HSE06 + SOC run on NaPTeO₅ [P-1], hole carriers finished: Seebeck coefficient at 300 K and a carrier concentration of 1e+18 cm⁻³ = 621 uV/K, Seebeck coefficient at 300 K and a carrier concentration of 1e+19 cm⁻³ = 423 uV/K, Seebeck coefficient at 300 K and a carrier concentration of 1e+20 cm⁻³ = 232 uV/K, Seebeck coefficient at 300 K and a carrier concentration of 1e+21 cm⁻³ = 72 uV/K